formula & symmetry & case & theory & remark & relaxed work of separation (both faces together) [J/m²] \\
\hline
Mo & No. 229 & decohesion at a (100) layer of titanium atoms substituting for molybdenum, Ti coverage 2.52 atoms nm⁻² or 1 per 4 primitive 1×1 cells, no net cell charge, cleavage through a 1.58 Å interlayer gap & PBEsol on rescaled r2SCAN geometries & not checked against measurements; may be of another magnetic state & 7.03 \\
Cu & No. 225 & decohesion at a (111) layer of manganese atoms substituting for copper, 1 Mn per primitive in-plane unit cell (planar density 18.09 × 10¹⁴ cm⁻²), electrically neutral cell, fracture plane between layers originally 2.06 Å apart & PBEsol on rescaled r2SCAN geometries & not checked against measurements & 4.17 \\